{"formula": "α-quartz SiO2(0001) with 9.7 geminal silanols per nm²", "case": "ordered monolayer of the aminosilane C6H17NSi (O-H* + R-SiMe2(NMe2) → O-SiMe2R* + HNMe2, R = ethyl), 3.25 molecules per nm², 2 per cell", "xc": "r2SCAN+rVV10 on rev-vdW-DF2 geometries", "remark": "this kind of calculation missed its lab check; such changes were mostly too negative", "ΔWF upon coating (vacuum-level offset, band bending not included) [eV]": -1.25}
{"formula": "H2* + Br* -> HBr* + H* step on the Mo(110) slab", "xc": "RPBE//rev-vdW-DF2", "remark": "not checked against measurements", "reaction energy E_rxn, non-interacting separate adsorbates [eV]": 1.53}
{"formula": "O vacancy near the interface in Hf0.5Zr0.5O2/SiO2/Si(001)", "case": "2.2 Å into the amorphous SiO2 from interface 1, the upper (001) face of Si against SiO2, at a site bonded to 2 Si", "xc": "HSE06", "remark": "one site in one model", "spin-only total magnetic moment of the supercell, charge state 0 [μB]": 0.00, "minimum Si–Si distance across the vacancy (q = 0) [Å]": 2.51}
{"formula": "O vacancy near the interface of SiO2 on the polar faces of GaN", "case": "3.6 Å into the amorphous SiO2 from interface 1, the Ga face, (0001), of GaN against SiO2, at a site bonded to 2 Si", "xc": "TASK", "remark": "one site in one model; a nearby site is lower; a lower state of another sort isn't counted; not converged with the cell's size; the same calculation in HSE06 missed its lab check", "U_eff (q = +1) [eV]": -0.80}
{"formula": "the gas-phase dissociative ionization e⁻ + ClF4 → ClF3 + F⁺ + 2 e⁻", "xc": "PBE0-D3(BJ)//ωB97X-D3(BJ)", "remark": "not checked against measurements", "reaction threshold energy from thermochemistry at 0 K [eV]": 18.17}
{"formula": "[Co(NH3)4(H2O)2]²⁺ + NH3 ⇌ [Co(NH3)5(H2O)]²⁺ + H2O in water", "xc": "r2SCAN-D4/SMD//B3LYP-D4 with 12 explicit outer waters", "remark": "the same calculation in ωB97M-V/SMD missed its lab check; the method's mean absolute error on like measurements is 1.9 log units", "log10 of the stability constant at 25 °C": 0.2}
{"formula": "4H-SiC", "case": "F_i-B_C associate, 4H polytype, charge +1, spin 1/2, on the quasi-cubic site of C, about Cs symmetry, nucleus: B with 1 F at 1.43 Å and 3 Si at 1.92 to 2.08 Å, part of the defect and with the most spin", "xc": "PBEsol on HSE06 geometries", "isotropic hyperfine parameter a for ¹¹B [MHz]": 13.9, "A_dip(¹¹B) (A∥ = A_iso + 2A_dip) [MHz]": 23.6, "CQ(¹¹B) [MHz]": -3.20, "Voronoi atomic spin population ρ [electrons]": 0.310}
{"formula": "Ru(cyclo[CH2CHCHCHCHCH])(CO)3 adsorbed on Al-terminated RuAl(100)", "xc": "optB88-vdW//rev-vdW-DF2", "remark": "the same calculation in rev-vdW-DF2 missed its lab check; some starts fell apart, so it may be short-lived", "ΔE_form (ref. Ru(s), CH4(g), H2O(g), H2(g)) [eV]": 10.01}
{"formula": "monoclinic HfO2", "case": "H_i-Si_Hf associate, charge -1, C1 symmetry, local vibrational mode: the 5th highest of 6, a bend or wag of H across its bond to Si", "xc": "r²SCAN", "kinetic energy distribution (KED) fraction for the H atom in the defect": 0.48, "normalized kinetic energy distribution (KED) weight in the mode for a neighboring O atom 1.63 Å away from the defect's Si": 0.23, "kinetic energy distribution (KED) fraction for the Si atom in the defect": 0.08, "normalized kinetic energy distribution (KED) weight in the mode for a neighboring O atom 1.66 Å away from the defect's Si": 0.08, "normalized kinetic energy distribution (KED) weight in the mode for a neighboring O atom 1.64 Å away from the defect's Si": 0.07}
{"formula": "one H atom filling a monovacancy 4.3 Å beneath the Rh(111) surface", "case": "H sits at the side of the vacancy, whose formation is included", "xc": "RPBE on rescaled rev-vdW-DF2 geometries", "remark": "the same calculation in rev-vdW-DF2 missed its lab check on pure metals", "substitution energy (H taken from gaseous ½ H2, Rh returned to solid Rh) [eV]": 1.84}
{"formula": "Re_2/α-Al2O3(0001) (clean surface)", "case": "unreacted with the surface", "xc": "HSE06+D3(BJ)//r2SCAN+rVV10", "remark": "the same calculation in r2SCAN+rVV10 missed its lab check; the program warned about an electronic state; the flat form isn't level", "energy of the heaped or upright form less the flat-lying form [eV]": 0.81}
{"formula": "gas-phase reaction CH2CCCCH2 → CH2CCCCH + H", "xc": "a collision-limit estimate on PBE0-D3(BJ) with Lindemann falloff", "remark": "not checked against measurements", "log10 of an upper bound on the rate constant in s⁻¹ at 300 °C, in 100 Pa of N2": -13.3}
{"formula": "La-substituted polar orthorhombic Hf0.5Zr0.5O2 with La on 6.25% of cation sites and 1.56% of the O sites vacant to compensate it", "case": "(001) film at -2% biaxial strain, one quasi-random Hf15Zr15La2O63 cell, lowest unconstrained path found for polarization reversal in 32 formula units", "xc": "LDA", "remark": "not checked against measurements", "transition-state energy for polarization switching, relative to the initial polar state [meV per formula unit]": 27.2}
{"formula": "gaseous AsOF3", "case": "name: trifluorooxoarsenic", "xc": "CCSD(T)//ωB97X-D3(BJ)", "remark": "not checked against measurements", "IP_vert [eV]": 13.02, "adiabatic ionization energy (AIE) [eV]": 12.21, "electron affinity (vertical) [eV]": 0.32, "adiabatic electron affinity [eV]": 1.84, "vertical detachment energy (VDE) of the anion [eV]": 4.07}
{"formula": "gas-phase oxidative addition MoCp(CO)(NO) + CH3OH → MoH(CH3O)Cp(CO)(NO)", "xc": "ωB97M-V//ωB97X-D3(BJ) (ωB97X-V for some structures)", "remark": "this method missed its lab check on activation energies", "ΔH‡(298 K) relative to separated reactants on the singlet surface [kJ mol⁻¹]": -1.2}
{"formula": "an isolated pair of neutral Ag and Ta atoms", "case": "lowest electronic state found, relative to the separate atoms", "xc": "scalar-relativistic MP2", "remark": "not checked against measurements; lacks spin-orbit coupling, which matters here", "two-body interaction energy at 1.1 Å separation [eV]": 149.4, "two-body interaction energy at 1.2 Å separation [eV]": 94.00, "two-body interaction energy at 1.3 Å separation [eV]": 59.31, "two-body interaction energy at 1.4 Å separation [eV]": 37.36, "two-body interaction energy at 1.5 Å separation [eV]": 23.47, "two-body interaction energy at 1.6 Å separation [eV]": 14.64}
{"formula": "the reaction AlCpCl2* → AlCl2* + (Cp)* on Al/Ni-terminated NiAl(110)", "xc": "harmonic transition-state theory on rev-vdW-DF2", "remark": "this method missed its lab check on barriers", "log10(kf/s⁻¹) at 200 °C": 9.6, "log10(kf/s⁻¹) at 300 °C": 10.0, "log10(kf/s⁻¹) at 400 °C": 10.2, "log10 kb (s⁻¹ per site, unit coverages) at 300 °C": 10.0, "log10 of the reactive sticking coefficient at 300 °C": 0.0}
{"formula": "cubic diamond (C)", "case": "Ni_C, charge +1, 1 unpaired electron, no free-carrier scattering, 1e20 defects/cm³", "xc": "HSE06 (partly with r2SCAN force constants) + T-matrix and Boltzmann transport", "remark": "the same calculation in r2SCAN missed its lab check on dopants that give free carriers; leaves out scattering by the defect's spin or reorientation; rough, as its spin state depends on the k-points; rough, as a distortion around the defect is nearly unstable", "average phonon-defect scattering rate at 4 THz due to force-constant changes only [ns⁻¹]": 1000, "average phonon-defect scattering rate at 6 THz due to force-constant changes only [ns⁻¹]": 120, "average phonon-defect scattering rate at 8 THz due to force-constant changes only [ns⁻¹]": 73, "average phonon-defect scattering rate at 12 THz due to force-constant changes only [ns⁻¹]": 82, "average phonon-defect scattering rate at 16 THz due to force-constant changes only [ns⁻¹]": 160, "average phonon-defect scattering rate at 24 THz due to force-constant changes only [ns⁻¹]": 110}
{"formula": "Si(100)-(2×1):Cl with one Cl on each dimer atom", "case": "etch step H(g) → H (on its neighbour Si), with the surface's Si-Si parted (the first reaction of H• near the Si-Si back bond of (*Si)2(*SiCl)SiCl), 1.18 nm² cell", "xc": "r2SCAN+rVV10", "length of the newly formed Si-H bond in the product [Å]": 1.51}
{"formula": "(10-15) symmetric tilt grain boundary about the [1-210] axis in hcp Re", "xc": "LAK + Landauer transport", "remark": "the same calculation in r2SCAN missed its lab check; may depend on the cell's size", "resistance–area product (RA) [fΩ m²]": 1.24, "mean electron reflection probability [%]": 63.4, "G/A (Landauer) [×10¹⁵ S/m²]": 0.5110}
{"formula": "the reaction Ru(dmpd)* → Ru* + dmpd* on Ru(10-15)", "case": "dmpd: 2,4-dimethylpentadienyl", "xc": "r2SCAN+rVV10//rev-vdW-DF2", "remark": "this method puts whole depositions too far uphill", "reaction energy E_rxn, non-interacting separate adsorbates [eV]": -0.30}
{"formula": "gas-phase reaction In(acac)3 + HF → InF(acac)2 + Hacac", "case": "acac: acetylacetonato", "xc": "r2SCAN-D4//PBE0-D3(BJ)", "remark": "not checked against measurements", "reaction enthalpy ΔHr at T = 298 K [kJ mol⁻¹]": 34.9}
{"formula": "thermal ALD of Al3Ti on Al-terminated Al3Ti(110) from Ti(CH3)2Cp2, then AlCl3, then H2", "case": "doses: 10 Pa for 2 s then 100 Pa for 10 s then 100 Pa for 10 s, with 5 s purges", "xc": "a mean-field microkinetic model on rev-vdW-DF2 (worse than guessing on published processes)", "remark": "this model missed its lab check; the model has no sink for the precursor's carbon, so any that stays limits growth; saturation is unsure, as dense layers rebuild the surface; etching, with solid C favoured; that may be false, as this functional puts deposition too far uphill; the amount may depend on the film's assumed reach", "net GPC (Al, 400 °C) [atoms/nm²]": -11, "net GPC (Ti, 400 °C) [atoms/nm²]": -3.8}
{"formula": "bare Cu(111) slab", "case": "Cl atom (bonded to Zn, and to Cu of the surface; one of 2 alike) of intact adsorbed ZnCl2, coverage 1.14 per nm²", "xc": "r2SCAN+rVV10", "remark": "at best metastable, as a reacted form is lower", "Cl–Zn bond length [Å]": 2.30, "Cl(adsorbate)-Cu(surface) bond distance [Å]": 2.42, "height h above the top non-H atom of the adsorbate-free slab [Å]": 2.5}
{"formula": "SiH2OC(CH3)(CHC(CH3)(O))* → SiH2* + acac* on Co(0001)", "case": "acac: acetylacetonate", "xc": "harmonic transition-state theory on r2SCAN+rVV10//rev-vdW-DF2", "remark": "the same calculation in rev-vdW-DF2 missed its lab check on barriers; the saddle has no imaginary mode on a rigid slab; the barrier may be far too high, as the path may not begin at the reactant's lowest pose", "log10(kf/s⁻¹) at 200 °C": 3.2, "log10(kf/s⁻¹) at 300 °C": 4.8, "log10(kf/s⁻¹) at 400 °C": 6.0, "log10 kb (s⁻¹ per site, unit coverages) at 300 °C": 7.1}
{"formula": "substrate-free ZrO2 film with a thickness of 5 cation layers, cut parallel to the (111) plane of the polar Pca21 crystal", "case": "polar axis c, with 1 HCl taken up on each face per 46 Å² cell", "xc": "r2SCAN on r2SCAN+rVV10 geometries", "remark": "not checked against measurements", "ΔE_bulk of the parent phase relative to the m-phase (P21/c) [meV per cation]": 50.0}
{"formula": "the reaction Co(tmeda)Cl2* → Co(CH3N(CH2)CH2CH2N(CH3)CH3)Cl2* + H* on Co/Si-terminated CoSi(100)", "case": "tmeda: tetramethylethylenediamine", "xc": "rev-vdW-DF2", "remark": "this method missed its lab check; the barrier may be far too high, as the path may not begin at the reactant's lowest pose", "transition-state energy relative to the adsorbed reactant [eV]": 1.22, "transition-state energy referenced to the vapor-phase reactant [eV]": -2.50}
{"formula": "gas-phase reaction e + LaBr2(NH2) → LaBr(NH2) + Br⁺ + 2e", "xc": "ωB97M-V//ωB97X-D3(BJ)", "remark": "not checked against measurements", "reaction threshold energy from thermochemistry at 0 K [eV]": 16.49}
{"formula": "prereaction complex for the insertion NbCl5(g) + SiH2(g) → Nb(SiH2Cl)Cl4(g)", "case": "singlet", "xc": "PBE0-D3(BJ)//ωB97X-D3(BJ)", "remark": "not checked against measurements", "enthalpy at 298 K with respect to the infinitely separated reactants [kJ mol⁻¹]": -125.9}
{"formula": "isolated C⁰–Kr⁰ atom pair", "case": "lowest electronic state found, relative to the separate atoms", "xc": "scalar-relativistic PBE0", "remark": "not checked against measurements", "two-body interaction energy at 0.9 Å separation [eV]": 71.56, "two-body interaction energy at 1 Å separation [eV]": 44.45, "two-body interaction energy at 1.1 Å separation [eV]": 27.52, "two-body interaction energy at 1.2 Å separation [eV]": 17.07, "two-body interaction energy at 1.3 Å separation [eV]": 10.63, "two-body interaction energy at 1.4 Å separation [eV]": 6.649}
{"formula": "orthorhombic Al6Re", "sg": "Cmcm, orthorhombic", "case": "Al_i", "xc": "RPBE + transition-state theory with r2SCAN vibrations", "remark": "the same calculation in r2SCAN missed its lab check on diffusion in compounds", "lg D of the migrating defect in the [010] direction (b axis), D in cm² s⁻¹, 300 °C": -7.1}
{"formula": "5-coordinated surface site of ScF3 (100)", "case": "ligand transfer F* + SiCl2(CH3)2 → Cl* + SiFCl(CH3)2, which hands Cl to a top Sc atom (originally bonded to 5 F), 1.62 nm² cell", "xc": "transition-state theory on r2SCAN+rVV10", "remark": "this method missed its lab check on barriers", "log10(rate/s⁻¹) per free site, from the gas at 1 Torr and 150 °C": 2.0, "log10(rate/s⁻¹) per free site, from the gas at 1 Torr and 250 °C": 1.4, "log10(rate/s⁻¹) per free site, from the gas at 1 Torr and 350 °C": 1.0, "lg(k/s⁻¹) at 150 °C, reactant already adsorbed": 3.5, "lg(k/s⁻¹) at 250 °C, reactant already adsorbed": 5.0, "lg(k/s⁻¹) at 350 °C, reactant already adsorbed": 5.9}